When wurtzite AlN doped with 33.3% Gd on the cation sites (ε = +2% (biaxial), (0001) film, Al32Gd16N48 SQS supercell, collective wurtzite-to-wurtzite inversion via the layered-hexagonal geometry) is calculated with r2SCAN+rVV10 (remark: 4f levels left out), the volume per cation site at the transition state is 24.75 Å³, the c/a ratio at the saddle point is 1.433 and the calculated bandgap energy (at the transition state) is 1.71 eV.

When AlN in the NaCl (B1) structure containing 4.17% calcium and 2.08% tantalum on the metal sites (zero external stress, random alloy modelled by one Al45Ca2TaN48 SQS) is calculated with r2SCAN+rVV10, the cell volume normalised by the number of cation sites is 17.07 Å³.

When the wurtzite polymorph of ZnO missing 4.17% of its lattice oxygen with the resulting vacancies uncompensated (Zn48O46 supercell, zero stress) is calculated with r2SCAN+rVV10, the cell volume normalised by the number of cation sites is 22.93 Å³, the unit-cell c/a ratio is 1.607 and the mean wurtzite internal parameter u is 0.3830.

When the tetragonal (P42/nmc) phase of Hf0.5Zr0.5O2 doped with Mn on 6.25% of cation sites, with 3.12% of the O sites vacant for charge compensation (zero external stress, random alloy modelled by one Hf15Zr15Mn2O62 SQS) is calculated with r2SCAN+rVV10, the cell volume normalised by the number of cation sites is 33.16 Å³ and the total magnetic moment of the cell (spin only, ferromagnetic initialization) is 10 μB.

We ran r2SCAN+rVV10 on rock salt Zn0.67Mg0.33O with uncompensated vacancies on 6.25% of the O sites (stress-free, one quasi-random Zn32Mg16O45 cell) and found that its cell volume normalised by the number of cation sites is 18.84 Å³.

When Pca2₁ ZrO2 with Ca on 3.12% and Ta on 6.25% of the cation sites (zero external stress, random alloy modelled by one Zr29Ta2CaO64 SQS) is calculated with r2SCAN+rVV10, the cell volume normalised by the number of cation sites is 33.85 Å³ and the mean polar shift of the anions from ideal fluorite positions is 0.289 Å.

When antipolar o-HfO2 (Pbca) with Si substituted at 3.12% of the cation sites (zero external stress, random alloy modelled by one Hf31SiO64 SQS) is calculated with r2SCAN+rVV10, the cell volume normalised by the number of cation sites is 32.68 Å³.

When polar orthorhombic (Pca2_1) ZrO2, Y on 6.25% of cation sites, Ce on 3.12% of cation sites, compensating O vacancies on 1.56% of O sites (stress-free, single Zr29Y2CeO63 special quasirandom structure, collective polarization reversal through the nonpolar tetragonal intermediate) is calculated with r2SCAN+rVV10, the volume per cation site at the transition state is 34.46 Å³ and the calculated bandgap energy (at the transition state) is 2.37 eV.

When Cd-doped polar orthorhombic ZrO2 (Pca2₁) with Cd on 6.25% of cation sites and charge-compensating vacancies on 3.12% of O sites (at zero stress, one Zr30Cd2O62 SQS realization, spatially uniform switching, roles of polar and spacer layers exchanged) is calculated with r2SCAN+rVV10, the volume per cation site at the transition state is 34.26 Å³ and the calculated bandgap energy (at the transition state) is 3.70 eV.

When wurtzite AlN with La on 16.7% of the cation sites ((0001) film at -1% biaxial strain, one quasi-random Al40La8N48 cell, lowest unconstrained path found for polarization reversal in 48 formula units) is calculated with r2SCAN+rVV10, the volume per cation site at the transition state is 23.65 Å³, the c/a ratio at the saddle point is 1.647 and the calculated bandgap energy (at the transition state) is 2.70 eV.

When Y+Ta co-substituted HfO2 with the tetragonal P42/nmc structure (cation-site fractions: 6.25% Y, 6.25% Ta) (in-plane lattice fixed to the polar phase's (001) plane at 0% biaxial strain, most stable orientation of this phase, one Hf28Y2Ta2O64 special quasirandom structure) is calculated with r2SCAN+rVV10 (remark: the tetragonal cell is distorted, and is tetragonal only on average), the cell volume normalised by the number of cation sites is 33.44 Å³ and the σ∥ (mean in-plane stress, tensile positive) is -0.7 GPa.

We ran r2SCAN+rVV10 on layered hexagonal (held flat) Al0.67Sc0.33N with Mg on 2.08% of the cation sites and Ti on 2.08% of the cation sites (stress-free, one quasi-random Al30Sc16TiMgN48 cell) and found that its cell volume normalised by the number of cation sites is 21.94 Å³ and its unit-cell c/a ratio is 1.246.

We ran r2SCAN+rVV10 on the antipolar Pbca phase of ZrO2 with Al and Ta substituted on 3.12% and 3.12% of the cation sites, respectively (zero external stress, random alloy modelled by one Zr30AlTaO64 SQS) and found that its cell volume normalised by the number of cation sites is 33.32 Å³.

We ran r2SCAN+rVV10 on polar orthorhombic (Pca21) ZrO2 with Sr on 6.25% of the cation sites and compensating vacancies on 3.12% of the O sites, with the dopants filling adjacent cation planes in turn, normal to the polar phase's b axis (stress-free, Zr30Sr2O62 cell) and found that its cell volume normalised by the number of cation sites is 34.40 Å³ and its mean polar shift of the anions from ideal fluorite positions is 0.274 Å.

We ran r2SCAN+rVV10 on wurtzite GaN doped with 66.7% Sc on the cation sites (zero external stress, random alloy modelled by one Sc32Ga16N48 SQS) and found that its cell volume normalised by the number of cation sites is 25.29 Å³, its unit-cell c/a ratio is 1.306 and its mean wurtzite internal parameter u is 0.4614.

We ran r2SCAN+rVV10 on tetragonal (P42/nmc) HfO2 with La on 12.5% of the cation sites and compensating vacancies on 3.12% of the O sites, with the dopants clustered on neighbouring sites (stress-free, Hf28La4O62 cell) (remark: the tetragonal cell is distorted, and is tetragonal only on average) and found that its cell volume normalised by the number of cation sites is 34.49 Å³.

We ran r2SCAN+rVV10 on wurtzite AlN doped with 16.7% Sc on the cation sites ((0001) layer biaxially strained by +3%, one Al40Sc8N48 quasirandom cell, no configurational averaging) and found that its cell volume normalised by the number of cation sites is 22.53 Å³, its unit-cell c/a ratio is 1.481, its mean wurtzite internal parameter u is 0.4008 and its σ∥ (mean in-plane stress, tensile positive) is 10.2 GPa.

When rock-salt ZnO doped with 25 at.% Sr (cation basis) (zero external stress, random alloy modelled by one Zn36Sr12O48 SQS) is calculated with r2SCAN+rVV10, the cell volume normalised by the number of cation sites is 23.39 Å³.

We ran r2SCAN+rVV10 on Mg-doped Pbcn HfO2 (3.12 cat.% Mg) with compensating O vacancies on 1.56% of O sites (in-plane lattice fixed to the polar phase's (001) plane at 0% biaxial strain, most stable orientation of this phase, one Hf31MgO63 special quasirandom structure) and found that its cell volume normalised by the number of cation sites is 36.58 Å³ and its σ∥ (mean in-plane stress, tensile positive) is 4.1 GPa.

We ran r2SCAN+rVV10 on polar orthorhombic (Pca21) Hf0.5Zr0.5O2 with Ga on 6.25% of the cation sites and compensating vacancies on 1.56% of the O sites ((001) film at +1% biaxial strain, one quasi-random Hf15Zr15Ga2O63 cell, uniform polarization reversal with oxygen crossing the cation planes, through Pbcm) and found that its volume per cation site at the transition state is 32.95 Å³ and its calculated bandgap energy (at the transition state) is 3.69 eV.

When Bi-doped polar orthorhombic Hf0.5Zr0.5O2 (Pca2₁) with Bi on 12.5% of cation sites and charge-compensating vacancies on 3.12% of O sites (zero stress, single Hf14Zr14Bi4O62 SQS, homogeneous polarization switching via Pbcm, O ions crossing the cation planes) is calculated with r2SCAN+rVV10, the volume per cation site at the transition state is 33.70 Å³ and the calculated bandgap energy (at the transition state) is 2.82 eV.

When P42/nmc Hf0.5Zr0.5O2 containing 3.12 cation% La, 3.12 cation% Ga and compensating vacancies on 1.56% of O sites (zero external stress, random alloy modelled by one Hf15Zr15LaGaO63 SQS) is calculated with r2SCAN+rVV10, the cell volume normalised by the number of cation sites is 33.52 Å³.

When polar orthorhombic (Pca21) HfO2 with La on 6.25% of the cation sites, Ce on 3.12% of the cation sites and compensating vacancies on 1.56% of the O sites (stress-free, one quasi-random Hf29La2CeO63 cell) is calculated with r2SCAN+rVV10, the cell volume normalised by the number of cation sites is 34.04 Å³ and the mean polar shift of the anions from ideal fluorite positions is 0.265 Å.

We ran r2SCAN+rVV10 on Pca2₁ Hf0.5Zr0.5O2 with 6.25% Ge on the cation sites (in-plane lattice fixed to the polar phase's (001) plane at +3% biaxial strain, most stable orientation of this phase, one Hf15Zr15Ge2O64 special quasirandom structure) (remark: the best-oriented polar phase is strongly distorted) and found that its cell volume normalised by the number of cation sites is 34.75 Å³ and its σ∥ (mean in-plane stress, tensile positive) is 5.1 GPa.